At the r2SCAN ΔSCF on r2SCAN+rVV10 geometries level, a surface Hf atom (bonded to 6 O, and to O of the adsorbate; 3.0 Å below the adsorbate-free surface's top heavy atom) beside the adsorbed product of the step O-Hf(C5H5)(NMe2)2* + H2O → O-Hf(C5H5)(NMe2)(OH)* + HNMe2 (earlier: HfCp(NMe2)3 binds at O-H and loses NMe2 as HNMe2) on non-crystalline HfO2 carrying 6.7 OH per nm² of surface (adsorbed at a surface density of 0.84 × 10¹⁴ per cm²) (remark: its lab check passed, but had no case like this; one small patch, and a learned potential made the glass; the product may have lower forms; less sure for a transition metal in a compound) shows a Hf 4f7/2 binding energy shift relative to the substrate peak of 0.49 eV, a ΔBE_initial(Hf 4f7/2) vs. substrate peak of 0.43 eV and a core-hole screening contribution to the Hf 4f7/2 BE shift relative to the substrate signal of 0.06 eV.